| compound | functional | remark | minimum adatom–Ru distance at the TS of the lowest-barrier hop [Å] | height above the topmost atom of the clean surface at the saddle point of the lowest-barrier hop [Å] | Bader charge at the saddle point of the lowest-barrier hop [e] | abs(ms) of the adatom from Hirshfeld partitioning, saddle point of the lowest-barrier hop [Bohr magnetons] |
|---|---|---|---|---|---|---|
| individual Mg atom on the (0001) surface of Ru | r²SCAN+rVV10 | the program warned about an electronic state | 2.59 | 2.15 | 1.21 | 0.00 |